Simulation summary

Calculations on an N atom (bonded to 2 C and Hf, and to Hf of the surface) of intact adsorbed Hf(NMe2)4 on aminated m-HfO$_{2}$(001) surface with bridging NH$_{2}$ and bridging OH coverages of 3.8 and 3.8 nm⁻², respectively (coverage 0.95 per nm²) with r2SCAN on r2SCAN+rVV10 geometries (remark: the surface is metastable, as it has a lower form; at best metastable, as a reacted form is lower) yield a ground-state QTAIM charge of N of -1.28 e, a Bader charge of N with the core hole (hole charge included) of -1.21 e and an adsorbate Bader electron gain in the core-hole state (overstates charge transfer) of 0.20.
Calculations on an N atom (in C2H6N; bonded to 2 C, and to 2 Ta of the surface) of the adsorbed product of the step Hf(NMe2)4 → Hf(NMe2)3* + NMe2* on bare Ta(110) slab (coverage 0.81 per nm²) with r2SCAN on r2SCAN+rVV10 geometries (remark: the product may have lower forms) yield a ground-state QTAIM charge of N of -1.30 e, a Bader charge of N with the core hole (hole charge included) of -1.23 e and an adsorbate Bader electron gain in the core-hole state (overstates charge transfer) of 0.55.